crystal  symmetry  case  method  remark  result
the gas-phase protolysis NiCl2 + PH3 → Ni(PH2)Cl + HCl  -  -  PBE0-D3(BJ)//ωB97X-D3(BJ)  the same calculation in ωB97M-V missed its lab check on transition metals' reaction enthalpies  enthalpy of reaction at 298 K 78.7 kJ mol⁻¹
the gas-phase protolysis Ga(C2H5)(NH2)2 + NH3 → Ga(NH2)3 + C2H6  -  -  ωB97X-D3(BJ)  -  r_Ga–N (new bond in product 1) 1.82 Å; Mayer bond index for the Ga-N bond formed in the first product 1.15; q_Ga (Hirshfeld, product 1) 0.57 e; length of the newly formed H–C bond in the second product 1.10 Å; Mayer bond order of the new H-C bond in the second product 0.98
cristobalite-like GeSe2  I-42d  bismuth atom occupying a selenium lattice site (Bi_Se)  DD-RSH-CAM  this method missed its lab check on levels  zero-phonon line (ZPL) for hole capture at q = -1 1.99 eV; Franck–Condon shift for hole capture at charge -1 0.22 eV; avg. phonon energy (h⁺ capture at q = -1) 24 meV; lower bound to the Huang-Rhys S factor for hole capture at a centre in charge state -1 9.2; classical hole capture barrier from the configuration coordinate diagram (initial charge -1) 3.57 eV; luminescence band maximum for radiative capture of a hole by the defect with charge -1 1.77 eV
amorphous In-Ga-Zn oxide (In:Ga:Zn = 1:4:1)  -  O atom (bonded to 3 Ga at 1.86 to 1.88 Å), defect-free, quenched sample 6  HSE06 on r2SCAN geometries  such values missed their lab check; a learned potential made the glass  C_Q (e²qQ/h) of ¹⁷O 6.68 MHz
penetration of atomic fluorine into the silicon-terminated (10-12) surface of TaSi2  -  the most weakly bound atom of an adsorbed layer of 4.9 F atoms/nm² (5 per cell), with the others left on the surface, from its most stable site on the surface to that up to 2.15 Å deep  RPBE on rescaled rev-vdW-DF2 geometries  not checked against measurements  ZPE-uncorrected overall barrier 3.91 eV
C2/m β-Ga2O3 as a free-standing (100) film of 6 cation layers  -  indexed on a 12.2 × 3.0 × 5.8 Å cell, 2×1 cell, bare, doped with 2 Zn for Ga and 1 O vacancy per 35 Å² cell, dopants in the second cation layer  r2SCAN+rVV10  not checked against measurements; the k-mesh can miss a band edge  IE (dopant-side face) 7.13 eV; ionization potential on the side away from the dopants 7.22 eV; E_vac − E_CBM at the surface near the dopants 4.59 eV; χ (surface far from the dopants) 4.68 eV; calculated band-gap energy (counting any surface states) 2.54 eV
RuO2  P42/mnm  P_i diffusion  r2SCAN+rVV10 on rescaled r2SCAN geometries  not checked against measurements; run without spin, though r2SCAN would give the crystal moments; a lower path may have been missed  classical energy barrier to three-dimensional migration (no ZPE) 1.79 eV; migration energy E_m for three-dimensional diffusion including r2SCAN ZPE 1.75 eV
isolated Al adatom at the A step of stepped Zn(0001) (square microfacet)  -  -  RPBE  the adatom is metastable, as it's lower once it enters or rearranges the surface  E(step foot) − E(terrace) -0.721 eV
regular germanium-germanium bond close to the Ge(001)/nitrided GeO2 interface  -  1.1 Å into the Ge from interface 2, at a site bonded to 3 Ge + 1 N  TASK  one site in one model; shallow levels aren't counted  charge state stable for all Fermi levels in the Ge band gap 0.00 e
GaAl3P4  P-43m  Cu on Al's site, an ordered alloy  DD-RSH-CAM  less sure for a partly filled d or f shell; this method missed its lab check  trap level E_t − E_v (0/-1) 0.46 eV; trap depth E_c − E_t (0/-1) 2.00 eV; trap level E_t − E_v (-1/-2) 1.84 eV; trap depth E_c − E_t (-1/-2) 0.62 eV
InGaZnO4  P2/m  vacant oxygen site (Vac_O), Ga and Zn ordered in rows, charge +1, spin 1/2, on the O site with 3 In and 1 Zn at a mean 2.12 Å, about Cs symmetry, nucleus: O with 2 Ga at 1.90 Å and 1 Zn at 1.94 Å, 3.21 Å from the atom with the most spin  DFT-HSE06  this charge is never the stable one  integrated p spin density inside the atomic PAW sphere 0.015 electrons
gas-phase ion-pair formation e⁻ + SiCl(NMe2) → SiCl⁻ + NMe2⁺ (rearranged) + e⁻  -  -  CCSD(T)//ωB97X-D3(BJ)  not checked against measurements  thermochemical reaction threshold ΔE(0 K) 8.60 eV
third intermediate in the aqueous cleavage of the Si-N bond of Si(OSiH3)(NH2)2-NHSiH3 (a cluster model of silicon oxynitride) by HF with HCl  -  3 further explicit waters, etchant at 1 mol/L, its parts already together, associative path; at this point: adduct  B3LYP-D4/C-PCM  -  distance between the central Si and the leaving N 1.927 Å; Si–F bond distance (new bond) 1.703 Å; angle between the newly bound group and the leaving group at the reaction center 179 degrees
bare (10-10) surface of GaN  -  ordered monolayer of the carboxylic acid C12H24O2 (R-COOH → RCOO* + H*, R = undecyl, H* on a surface anion), 4.06 molecules per nm², 2 per cell  rev-vdW-DF2  not checked against measurements  per-molecule reaction energy ΔE_r (from the uncoated surface and gaseous reactant, ΔE_r < 0 favorable) -3.88 eV; energy change per unit area on reaction of the gas with the uncoated surface (negative if energy is released) -15.8 eV/nm²
gas-phase reaction WBr5 + HI → WBr4I + HBr  -  -  ωB97X-D3(BJ)  -  r_W–I (new bond in product 1) 2.56 Å; Mayer bond index for the W-I bond formed in the first product 1.30; q_W (Hirshfeld, product 1) 0.35 e; length of the newly formed H–Br bond in the second product 1.42 Å; Mayer bond order of the new H-Br bond in the second product 0.99
In-Ga-Zn oxide (amorphous, 1:2:1 metal atomic ratio)  -  O atom (neighbours Ga at 1.84 Å (which has 4 O), Zn at 1.91 Å (4 O), In at 2.15 Å (5 O)), defect-free, quenched sample 6  HSE06 ΔSCF on r2SCAN geometries  not checked against measurements; a learned potential made the glass  O 1s core-level binding energy shift relative to the O average in the defect-free film 0.07 eV
clean Si0.5Ge0.5(100)-p(2×2) with buckled dimers  -  surface Si atom (bonded to Si and 2 Ge, and to As of the adsorbate; 0.7 Å below the adsorbate-free surface's top heavy atom) beside intact adsorbed AsH3, coverage 0.82 per nm²  PBEsol ΔSCF on r2SCAN+rVV10 geometries  its lab check passed, but had no case like this; one random arrangement of the alloy; at best metastable, as a reacted form is lower  E_B(Si 2p3/2) (adsorbate-free surface E_vac = 0, calibrated to one experimental line) 104.76 eV; Si 2p3/2 binding energy shift relative to the substrate peak 0.47 eV
8-formula-unit SrTiO3 perovskite supercell with 4 Bi substituted for Sr and 4 Sc for Ti  -  one quasi-random cell, stress-free, space group Cc, pseudocubic axes a ≤ b ≤ c, single domain at 0 K and fixed strain  r2SCAN+rVV10 with PBEsol's Born charges and ε∞  this method missed its lab check; the cell is polar, so this may be a frozen ferroelectric's response; omits the quantum motion that keeps real SrTiO3 non-polar  ⟨ε_s⟩ 44.2; static dielectric constant ε_0 in the a direction 59.6; static dielectric tensor component ε_bb 36.5; c-axis static dielectric constant 36.5
elementary step *H2O → *OH + *H on Rh(211) in the presence of 1.7 adsorbed MeCp per nm²  -  1.78 nm² cell  optB88-vdW//rev-vdW-DF2  the same calculation in rev-vdW-DF2 missed its lab check on clean surfaces' barriers; the layer has a lower arrangement that the search missed; counts from the reactant's rearranged layer; the clean surface's cell may differ in width  change in apparent activation energy relative to the clean surface, both measured from the gas phase 0.04 eV
a single Ag adatom on Ir(100)  -  -  transition-state theory on r2SCAN+rVV10  this method missed its lab check on barriers  hopping rate per path in the easiest direction at 25 °C 8600 s⁻¹; hopping rate per path in the easiest direction at 100 °C 420000 s⁻¹; hopping rate per path in the easiest direction at 250 °C 3.6e+07 s⁻¹; hopping rate per path in the easiest direction at 400 °C 4.3e+08 s⁻¹
second transition state in the aqueous cleavage of the Si-H bond of Si-H at a corner of a ten-atom cage cut from silicon and capped with H, as on a (111) face (a cluster model of silicon) by OH⁻ with N(CH3)4⁺  -  3 further explicit waters, etchant at 1 mol/L, its parts already together, associative path; at this point: Si-H breaks  ωB97M-V/SMD//B3LYP-D4  -  Si-H Wiberg bond order (bond to the leaving group) 0.18; IAO partial charge of the central Si 0.53 e; IAO charge on the leaving H -0.44 e
MgZnO2 (Pmc2₁) with 3.12% H substitution for O (1.3×10²¹ cm⁻³)  -  ordered alloy, periodic array of neutral dopants, site beside 2 Mg and 2 Zn, at the undoped r2SCAN lattice, site symmetry m, no spin-orbit coupling  LAK on r2SCAN geometries  the same calculation in HSE06 missed its lab check; another form is close in energy, and other methods may prefer it  electron optical effective mass 0.639 m_0; unscreened free-carrier plasma energy 1.69 eV
short-circuited TiN(111)/Hf0.5Zr0.5O2(001)/TiN(111) capacitor with a polar Pca2_1 film and Ti-terminated electrodes  -  8 cation planes thick, ordered alloy, rock-salt TiN strained to fit the film, abrupt single-domain model, polarization counted from cubic fluorite, with 1/2 H added for each outermost cation at its top interface  TASK on r2SCAN+rVV10 geometries  not checked against measurements; such voltages were far off in lab checks, mostly with the wrong sign  built-in bias from the top-minus-bottom electron barrier difference at zero electric displacement 0.59 V
amorphous Ga-Zn oxide (Ga:Zn = 1:1)  -  O atom (bonded to 2 Ga and 1 Zn; 3.74 Å from the defect) at an O vacancy (charge 0; the missing O was bonded to 1 Ga and 2 Zn; nearest metals Ga at 1.4 Å, Zn at 1.5 Å, Zn at 1.8 Å, Ga at 3.3 Å and Ga at 3.4 Å)  DFT-r2SCAN  such values missed their lab check; a learned potential made the glass  C_Q (e²qQ/h) of ¹⁷O 5.26 MHz; electric-field-gradient (EFG) asymmetry η 0.33
interstitial O atom in the vicinity of the SiO2/Si3N4 interface  -  0.5 Å into the amorphous SiO2 from interface 2, bonded to 2 Si at charge +2, bonded to 2 Si at charge -2, Fermi level at the VBM of amorphous Si3N4, against O2 molecules  DFT-r2SCAN  one site in one model; includes a wider rearrangement of the stack; not checked against measurements  E_f (q = +1) -0.37 eV; E_f (q = 0) 0.23 eV
Al8SbAs7  F-43m  interstitial Na, an ordered alloy  DD-RSH-CAM  a lower state may be missing; this method missed its lab check  most positive thermodynamically stable charge state 1 e; lowest thermodynamically stable charge state 0.00 e
hydroxylated wurtzite ZnO(0001) surface with 5.6 OH per nm² in bridge sites  -  surface Zn atom (bonded to 4 O; 1.3 Å below the adsorbate-free surface's top heavy atom; one of 3 alike) beside intact adsorbed Hf(NMe2)4, coverage 0.92 per nm²  r2SCAN on r2SCAN+rVV10 geometries  the slab has an unscreened polarization field; a bond of the surface opens; less sure, as electrons probably drifted into a level that the hole pulls down  Bader charge of Zn with the core hole (hole charge included) 1.86 e
β-Si3N4(0001) surface terminated with 6.0 NH2 and 6.0 NH per nm²  -  band of the bend of NH bonded to two Si (mixed with the rock of NH2 bonded to Si; the lower in wavenumber of 2 such; one mode per cell) at the reacting site before the step N-MoF5* + NH3 → N-MoF4(NH2)* + HF (earlier: MoF6 binds at N-H and loses F as HF; one surface proton had also moved), 1.5 nm² cell  r2SCAN+rVV10  such values missed their lab check in r2SCAN+rVV10  harmonic frequency 807 1/cm
hydroxyl-terminated monoclinic HfO2 (-111) (terminal OH: 2.3 nm⁻², bridging OH: 2.3 nm⁻², H2O: 2.3 nm⁻²)  -  adsorbed product of the step O-H* + Zr(NMe2)4 → O-Zr(NMe2)3* + HNMe2, coverage 0.76 per nm²  r2SCAN on r2SCAN+rVV10 geometries  the product may have lower forms  ΔE_vac relative to the adsorbate-free surface -0.45 eV
Dy2O3  Ia-3  Li on Dy's site, on the 8a site with 6 O neighbours at a mean 2.28 Å  DD-RSH-CAM  this charge state isn't settled  minimum Li–O interatomic distance in charge state -1 2.02 Å; lithium displacement from the lattice site in the -1 charge state 0.36 Å; minimum Li–O interatomic distance in charge state -2 2.33 Å; lithium displacement from the lattice site in the -2 charge state 0.06 Å
bare rutile SnO2(110)  -  ordered monolayer of the carboxylic acid C7H6O2 (R-COOH → RCOO* + H*, R = phenyl, H* on a surface anion), 3.11 molecules per nm², 2 per cell  BEEF-vdW on rev-vdW-DF2 geometries  this kind of calculation missed its lab check; sensitive to the slab's thickness; such changes were mostly too negative  surface-dipole contribution to the work function change on coating (vacuum-level step, no band bending) -2.15 eV
N2 adsorbed on the clean Pt(111) surface  -  coverage 0.94 per nm², intact  vdW-DF2  the same calculation in r2SCAN+rVV10 missed its lab check  binding energy to the surface (negative if bound) -0.05 eV